Computed values

| Compound | System | Functional | Remark | Total electron ionization cross section at 12 eV [Å²] | Total electron ionization cross section at 15 eV [Å²] | Total electron ionization cross section at 20 eV [Å²] | Total electron ionization cross section at 30 eV [Å²] | Total electron ionization cross section at 50 eV [Å²] | Total electron ionization cross section at 70 eV [Å²] |
|---|---|---|---|---|---|---|---|---|---|
| gaseous HfMeF3 | name: trifluoro(methyl)hafnium | binary-encounter-Bethe (BEB) theory on G0W0 levels//ωB97X-D3(BJ) | not checked against measurements | 0.110 | 0.496 | 2.50 | 5.75 | 8.84 | 10.0 |
| gaseous MgMeCl | name: chloro(methyl)magnesium | binary-encounter-Bethe (BEB) theory on G0W0 levels//ωB97X-D3(BJ) | not checked against measurements | 0.450 | 2.01 | 4.55 | 7.63 | 9.67 | 9.80 |
| gaseous Si(OH)(OMe)3 | name: hydroxytrimethoxysilane | binary-encounter-Bethe (BEB) theory on G0W0 levels//ωB97X-D3(BJ) | not checked against measurements | 0.201 | 1.59 | 5.26 | 11.3 | 16.8 | 18.5 |
| gaseous CuCl(NH2) | name: amidochlorocopper | binary-encounter-Bethe (BEB) theory on G0W0 levels//ωB97X-D3(BJ) | not checked against measurements | 0.392 | 1.47 | 3.19 | 5.74 | 8.22 | 9.04 |